Calculated properties

With PBE0-D3(BJ)/SMD//B3LYP-D4 with no outer waters, we obtain for the aqueous conversion of [Hf(C2H3O2)(OH)2(H2O)4]⁺ (distorted dodecahedral, singlet, ligand bound by 2 carboxyl O) to [Hf(C2H3O2)(OH)2(H2O)3]⁺ (octahedral, singlet, ligand bound by 1 carboxyl O) (balanced by liquid water; ligand, in any protonation state: acetate) (remark: not checked against measurements) a standard Gibbs energy change at 25 °C of -20.0 kJ/mol. With ωB97M-V/SMD//B3LYP-D4 with 12 explicit outer waters and a learned potential's vibrations, we obtain for the aqueous conversion of [Si(C3H2O4)2(OH)2]²⁻ (octahedral, singlet, ligand bound by 4 carboxyl O) to [Si(C3H2O4)2(OH)2]²⁻ (trigonal bipyramidal, singlet, ligand bound by 3 carboxyl O) (ligand, in any protonation state: malonate) (remark: not checked against measurements; unsure by about 10 kJ/mol) a standard Gibbs energy change at 25 °C of 15.0 kJ/mol. Calculations on the aqueous conversion of [Cd(C2HO4)(H2O)5]⁺ (octahedral, singlet, ligand bound by 1 carboxyl O, protonated at carboxyl O) to [Cd(C2HO4)(H2O)6]⁺ (pentagonal bipyramidal, singlet, ligand bound by 1 carboxyl O, protonated at carboxyl O) (balanced by liquid water; ligand, in any protonation state: oxalate) with PBE0-D3(BJ)/SMD//B3LYP-D4 with no outer waters (remark: not checked against measurements) yield a standard Gibbs energy change at 25 °C of 12.7 kJ/mol. Calculations on the aqueous conversion of [TeO2(C2H4NO2)2(OH)]⁻ (distorted octahedral, singlet, ligand bound by 2 amine N and 1 carboxyl O) to [TeO2(C2H4NO2)(C2H5NO2)(OH)2]⁻ (octahedral, singlet, ligand bound by 1 amine N and 1 carboxyl O, protonated at amine N) (balanced by liquid water; ligand, in any protonation state: glycinate) with LC-ωPBE-D3(BJ)/SMD//B3LYP-D4 with no outer waters (remark: not checked against measurements) yield a standard Gibbs energy change at 25 °C of 9.1 kJ/mol. With LC-ωPBE-D3(BJ)/SMD//B3LYP-D4 with no outer waters, we obtain for the aqueous conversion of [SnI(H2O)5]⁺ (pentagonal pyramidal, singlet) to [SnI(H2O)2]⁺ (trigonal pyramidal, singlet) (balanced by liquid water) (remark: not checked against measurements; a structure keeps a stray imaginary mode) a standard Gibbs energy change at 25 °C of -20.6 kJ/mol. Calculations on the aqueous conversion of [Ba(C6H5O7)(H2O)5]⁻ (distorted dodecahedral, singlet, ligand bound by 1 alcohol OH and 2 carboxyl O, protonated at coordinated alcohol O) to [Ba(C6H5O7)(H2O)6]⁻ (capped square antiprismatic, singlet, ligand bound by 3 carboxyl O, protonated at alcohol O) (balanced by liquid water; ligand, in any protonation state: citrate) with LC-ωPBE-D3(BJ)/SMD//B3LYP-D4 with no outer waters (remark: not checked against measurements) yield a standard Gibbs energy change at 25 °C of 40.5 kJ/mol. With r2SCAN-D4/SMD//B3LYP-D4 with no outer waters, we obtain for the aqueous conversion of [Cr(C2H7O7P2)(H2O)5]²⁺ (octahedral, quartet, ligand bound by 1 phosphoryl O, protonated at alcohol O and phosphoryl O ×3) to [Cr(C2H7O7P2)(H2O)4]²⁺ (octahedral, quartet, ligand bound by 2 phosphoryl O, protonated at alcohol O and phosphoryl O ×3) (balanced by liquid water; ligand, in any protonation state: 1-hydroxyethane-1,1-diphosphonate) (remark: not checked against measurements) a standard Gibbs energy change at 25 °C of -5.5 kJ/mol. With r2SCAN-D4/SMD//B3LYP-D4 with no outer waters, we obtain for the aqueous conversion of [WF(OH)4(H2O)]⁻ (octahedral, triplet) to [WF(OH)4]⁻ (trigonal bipyramidal, triplet) (balanced by liquid water) (remark: not checked against measurements) a standard Gibbs energy change at 25 °C of -1.5 kJ/mol. With LC-ωPBE-D3(BJ)/SMD//B3LYP-D4 with no outer waters, we obtain for the aqueous conversion of [Ti(C2H8O7P2)(OH)2(H2O)2]²⁺ (octahedral, singlet, ligand bound by 2 phosphoryl O, protonated at alcohol O and phosphoryl O ×4) to [Ti(C2H8O7P2)(OH)2(H2O)3]²⁺ (octahedral, singlet, ligand bound by 1 phosphoryl O, protonated at alcohol O and phosphoryl O ×4) (balanced by liquid water; ligand, in any protonation state: 1-hydroxyethane-1,1-diphosphonate) (remark: not checked against measurements) a standard Gibbs energy change at 25 °C of 15.7 kJ/mol. Calculations on the aqueous conversion of [Ce(C6H4O2)2(C6H5O2)(OH)]³⁻ (roughly octahedral, doublet, ligand bound by 5 phenolic O, protonated at phenolic O) to [Ce(C6H4O2)3]³⁻ (octahedral, doublet, ligand bound by 6 phenolic O) (balanced by liquid water; ligand, in any protonation state: catecholate) with PBE0-D3(BJ)/SMD//B3LYP-D4 with no outer waters (remark: not checked against measurements) yield a standard Gibbs energy change at 25 °C of -15.0 kJ/mol. With ωB97M-V/SMD//B3LYP-D4 with 12 explicit outer waters and a learned potential's vibrations, we obtain for the aqueous conversion of [Y(C2H4NO2)(OH)(H2O)5]⁺ (square antiprismatic, singlet, ligand bound by 1 amine N and 1 carboxyl O) to [Y(C2H4NO2)(OH)(H2O)4]⁺ (pentagonal bipyramidal, singlet, ligand bound by 1 amine N and 1 carboxyl O) (balanced by liquid water; ligand, in any protonation state: glycinate) (remark: not checked against measurements; unsure by about 10 kJ/mol) a standard Gibbs energy change at 25 °C of 12.0 kJ/mol. With LC-ωPBE-D3(BJ)/SMD//B3LYP-D4 with no outer waters, we obtain for the aqueous conversion of [Sn(C2H6O7P2)(OH)(H2O)]⁻ (distorted seesaw, singlet, ligand bound by 2 phosphoryl O, protonated at alcohol O and phosphoryl O ×2) to [Sn(C2H6O7P2)(OH)]⁻ (trigonal pyramidal, singlet, ligand bound by 2 phosphoryl O, protonated at alcohol O and phosphoryl O ×2) (balanced by liquid water; ligand, in any protonation state: 1-hydroxyethane-1,1-diphosphonate) (remark: not checked against measurements) a standard Gibbs energy change at 25 °C of -8.2 kJ/mol. Calculations on the aqueous conversion of [Al(C6H15NO3)(H2O)5]³⁺ (octahedral, singlet, ligand bound by 1 alcohol O, protonated at alcohol O ×2 and amine N) to [Al(C6H16NO3)(OH)(H2O)4]³⁺ (octahedral, singlet, ligand bound by 1 alcohol OH, protonated at alcohol O ×2, amine N and coordinated alcohol O) (balanced by liquid water; ligand, in any protonation state: triethanolamine) with PBE0-D3(BJ)/SMD//B3LYP-D4 with no outer waters (remark: not checked against measurements) yield a standard Gibbs energy change at 25 °C of 6.6 kJ/mol. With LC-ωPBE-D3(BJ)/SMD//B3LYP-D4 with no outer waters, we obtain for the aqueous conversion of [La(C4H5O6)(H2O)7]²⁺ (square antiprismatic, singlet, ligand bound by 1 carboxyl O, protonated at alcohol O ×2 and carboxyl O) to [La(C4H5O6)(H2O)6]²⁺ (dodecahedral, singlet, ligand bound by 1 alcohol OH and 1 carboxyl O, protonated at alcohol O, carboxyl O and coordinated alcohol O) (balanced by liquid water; ligand, in any protonation state: L-tartrate) (remark: not checked against measurements) a standard Gibbs energy change at 25 °C of -15.4 kJ/mol. Calculations on the aqueous conversion of [Co(C3H4N2)(H2O)5]³⁺ (octahedral, singlet, ligand bound by 1 ring N, protonated at ring N) to [Co(C3H4N2)(H2O)5]³⁺ (octahedral, quintet, ligand bound by 1 ring N, protonated at ring N) (ligand, in any protonation state: imidazole) with LC-ωPBE-D3(BJ)/SMD//B3LYP-D4 with no outer waters (remark: not checked against measurements; a species may have a lower form) yield a standard Gibbs energy change at 25 °C of -11.8 kJ/mol. Calculations on the aqueous conversion of [VO(C6H5O2)2(H2O)2]⁺ (distorted octahedral, singlet, ligand bound by 2 phenolic O and 1 phenolic OH, protonated at coordinated phenolic O and phenolic O) to [VO(C6H5O2)(C6H6O2)(OH)(H2O)2]⁺ (octahedral, singlet, ligand bound by 1 phenolic O and 1 phenolic OH, protonated at coordinated phenolic O and phenolic O ×2) (balanced by liquid water; ligand, in any protonation state: catecholate) with r2SCAN-D4/SMD//B3LYP-D4 with no outer waters (remark: not checked against measurements) yield a standard Gibbs energy change at 25 °C of 37.3 kJ/mol. Calculations on the aqueous conversion of [Zr(C3H2O4)2(OH)(H2O)2]⁻ (pentagonal bipyramidal, singlet, ligand bound by 4 carboxyl O) to [Zr(C3H2O4)(C3H3O4)(OH)2]⁻ (octahedral, singlet, ligand bound by 4 carboxyl O, protonated at carboxyl O) (balanced by liquid water; ligand, in any protonation state: malonate) with LC-ωPBE-D3(BJ)/SMD//B3LYP-D4 with no outer waters (remark: not checked against measurements) yield a standard Gibbs energy change at 25 °C of 14.7 kJ/mol. With r2SCAN-D4/SMD//B3LYP-D4 with no outer waters, we obtain for the aqueous conversion of [Hg(C2H7NO)(OH)]⁺ (distorted T-shaped, singlet, ligand bound by 1 alcohol OH and 1 amine N, protonated at coordinated alcohol O) to [Hg(C2H7NO)(OH)(H2O)]⁺ (T-shaped, singlet, ligand bound by 1 amine N, protonated at alcohol O) (balanced by liquid water; ligand, in any protonation state: ethanolamine) (remark: not checked against measurements) a standard Gibbs energy change at 25 °C of 9.6 kJ/mol. Calculations on the aqueous conversion of [Hf(C5H7O2)2(H2O)4]²⁺ (square antiprismatic, singlet, ligand bound by 4 carbonyl O) to [Hf(C5H7O2)2(H2O)3]²⁺ (capped trigonal prismatic, singlet, ligand bound by 4 carbonyl O) (balanced by liquid water; ligand, in any protonation state: acetylacetonate) with LC-ωPBE-D3(BJ)/SMD//B3LYP-D4 with no outer waters (remark: not checked against measurements) yield a standard Gibbs energy change at 25 °C of 0.0 kJ/mol. Calculations on the aqueous conversion of [Bi(C2H4NO2)2(H2O)3]⁺ (roughly pentagonal bipyramidal, singlet, ligand bound by 2 amine N and 2 carboxyl O) to [Bi(C2H4NO2)(C2H5NO2)(OH)(H2O)3]⁺ (pentagonal bipyramidal, singlet, ligand bound by 1 amine N and 2 carboxyl O, protonated at amine N) (balanced by liquid water; ligand, in any protonation state: glycinate) with ωB97M-V/SMD//B3LYP-D4 with no outer waters (remark: not checked against measurements) yield a standard Gibbs energy change at 25 °C of 12.0 kJ/mol. With LC-ωPBE-D3(BJ)/SMD//B3LYP-D4 with no outer waters, we obtain for the aqueous conversion of [TiO(C6H5O3)(OH)3]²⁻ (distorted octahedral, singlet, ligand bound by 1 carbonyl O and 1 phenolic O) to [TiO(C6H5O3)(OH)3]²⁻ (trigonal bipyramidal, singlet, ligand bound by 1 phenolic O) (ligand, in any protonation state: maltolate) (remark: not checked against measurements) a standard Gibbs energy change at 25 °C of 11.5 kJ/mol. With r2SCAN-D4/SMD//B3LYP-D4 with no outer waters, we obtain for the aqueous conversion of [Sn(C3H2O4)(OH)]⁻ (distorted trigonal pyramidal, singlet, ligand bound by 2 carboxyl O) to [Sn(C3H3O4)(OH)2]⁻ (trigonal pyramidal, singlet, ligand bound by 1 carboxyl O, protonated at carboxyl O) (balanced by liquid water; ligand, in any protonation state: malonate) (remark: not checked against measurements) a standard Gibbs energy change at 25 °C of 24.4 kJ/mol. Calculations on the aqueous conversion of [Ti(H2PO4)2(OH)3(H2O)]⁻ (octahedral, singlet, ligand bound by 2 phosphoryl O, protonated at phosphoryl O ×4) to [Ti(HPO4)(H2PO4)(OH)2(H2O)]⁻ (octahedral, singlet, ligand bound by 3 phosphoryl O, protonated at phosphoryl O ×3) (balanced by liquid water; ligand, in any protonation state: phosphate) with LC-ωPBE-D3(BJ)/SMD//B3LYP-D4 with no outer waters (remark: not checked against measurements) yield a standard Gibbs energy change at 25 °C of -12.9 kJ/mol. With ωB97M-V/SMD//B3LYP-D4 with no outer waters, we obtain for the aqueous conversion of [AsO3(H3SiO4)]²⁻ (tetrahedral, singlet, ligand bound by 1 O, protonated at O ×3) to [AsO2(H2SiO4)(OH)]²⁻ (tetrahedral, singlet, ligand bound by 1 O, protonated at O ×2) (balanced by liquid water; ligand, in any protonation state: silicate) (remark: not checked against measurements) a standard Gibbs energy change at 25 °C of 0.4 kJ/mol. With r2SCAN-D4/SMD//B3LYP-D4 with no outer waters, we obtain for the aqueous conversion of [VO2(C2H5NO2)2(H2O)]⁺ (trigonal bipyramidal, singlet, ligand bound by 2 carboxyl O, protonated at amine N ×2) to [VO(C2H5NO2)2(OH)2(H2O)]⁺ (octahedral, singlet, ligand bound by 2 carboxyl O, protonated at amine N ×2) (balanced by liquid water; ligand, in any protonation state: glycinate) (remark: not checked against measurements) a standard Gibbs energy change at 25 °C of -4.4 kJ/mol. Calculations on the aqueous conversion of [Hf(C6H4O2)2(H2O)3] (distorted pentagonal bipyramidal, singlet, ligand bound by 4 phenolic O) to [Hf(C6H4O2)(C6H5O2)(OH)(H2O)2] (pentagonal bipyramidal, singlet, ligand bound by 3 phenolic O and 1 phenolic OH, protonated at coordinated phenolic O) (balanced by liquid water; ligand, in any protonation state: catecholate) with PBE0-D3(BJ)/SMD//B3LYP-D4 with no outer waters (remark: not checked against measurements) yield a standard Gibbs energy change at 25 °C of 4.4 kJ/mol. Calculations on the aqueous conversion of [Pb(C6H5O2)(H2O)2]⁺ (distorted seesaw, singlet, ligand bound by 1 phenolic O and 1 phenolic OH, protonated at coordinated phenolic O) to [Pb(C6H5O2)(H2O)4]⁺ (square pyramidal, singlet, ligand bound by 1 phenolic O, protonated at phenolic O) (balanced by liquid water; ligand, in any protonation state: catecholate) with LC-ωPBE-D3(BJ)/SMD//B3LYP-D4 with no outer waters (remark: not checked against measurements) yield a standard Gibbs energy change at 25 °C of 26.8 kJ/mol. Calculations on the aqueous conversion of [Fe(C6H15NO3)(H2O)5]³⁺ (octahedral, sextet, ligand bound by 1 alcohol O, protonated at alcohol O ×2 and amine N) to [Fe(C6H15NO3)(H2O)4]³⁺ (octahedral, sextet, ligand bound by 1 alcohol O and 1 alcohol OH, protonated at alcohol O, amine N and coordinated alcohol O) (balanced by liquid water; ligand, in any protonation state: triethanolamine) with PBE0-D3(BJ)/SMD//B3LYP-D4 with no outer waters (remark: not checked against measurements) yield a standard Gibbs energy change at 25 °C of 19.7 kJ/mol. Calculations on the aqueous conversion of [WO2(C7H4O3)(OH)2]²⁻ (distorted octahedral, singlet, ligand bound by 1 carboxyl O and 1 phenolic O) to [WO3(C7H4O3)]²⁻ (trigonal bipyramidal, singlet, ligand bound by 1 carboxyl O and 1 phenolic O) (balanced by liquid water; ligand, in any protonation state: salicylate) with LC-ωPBE-D3(BJ)/SMD//B3LYP-D4 with no outer waters (remark: not checked against measurements) yield a standard Gibbs energy change at 25 °C of 5.3 kJ/mol. With ωB97M-V/SMD//B3LYP-D4 with no outer waters, we obtain for the aqueous conversion of [Fe(C2H7NO)(OH)(H2O)2]⁺ (distorted trigonal bipyramidal, quintet, ligand bound by 1 alcohol OH and 1 amine N, protonated at coordinated alcohol O) to [Fe(C2H7NO)(OH)(H2O)4]⁺ (octahedral, quintet, ligand bound by 1 amine N, protonated at alcohol O) (balanced by liquid water; ligand, in any protonation state: ethanolamine) (remark: not checked against measurements) a standard Gibbs energy change at 25 °C of 6.3 kJ/mol. With ωB97M-V/SMD//B3LYP-D4 with 12 explicit outer waters and a learned potential's vibrations, we obtain for the aqueous conversion of [Ca(C2O4)(OH)(H2O)5]⁻ (pentagonal bipyramidal, singlet, ligand bound by 1 carboxyl O) to [Ca(C2O4)(OH)(H2O)3]⁻ (octahedral, singlet, ligand bound by 2 carboxyl O) (balanced by liquid water; ligand, in any protonation state: oxalate) (remark: not checked against measurements; unsure by about 10 kJ/mol) a standard Gibbs energy change at 25 °C of 4.0 kJ/mol. Calculations on the aqueous conversion of [Ti(C2H3O3)(OH)(H2O)4]²⁺ (octahedral, singlet, ligand bound by 1 alcohol O, protonated at carboxyl O) to [TiO(C2H4O3)(H2O)4]²⁺ (octahedral, singlet, ligand bound by 1 carboxyl O, protonated at alcohol O and carboxyl O) (balanced by liquid water; ligand, in any protonation state: glycolate) with PBE0-D3(BJ)/SMD//B3LYP-D4 with no outer waters (remark: not checked against measurements) yield a standard Gibbs energy change at 25 °C of 16.7 kJ/mol.